First-principles data

r²SCAN gives orthorhombic Au5Ag2Pt (Pbam, orthorhombic) an absorption cross section per particle volume (C_abs/V) for a small sphere immersed in water, 400 to 700 nm of 24 μm²/μm³ and an absorption cross section per particle volume (C_abs/V) for a small sphere immersed in water, 700 to 1350 nm of 3.9 μm²/μm³.
r²SCAN gives tetragonal Ir4ZrLa2Ge3 (P-4m2, tetragonal) a reflectivity for light of wavelength 450 nm of 44 %, a reflectivity for light of wavelength 550 nm of 42 %, a reflectivity for light of wavelength 633 nm of 42 % and a reflectivity for light of wavelength 650 nm of 42 %.